Calculated properties

ordered Ti0.5Hf0.5Si (Pmmm)
functional: DFT-PBEsol
mean atomic volume: 15.6 Å^3/atom

Rb3HI2 (P4/mmm)
functional: PBE+D3
mean atomic volume: 49.5 Å^3/atom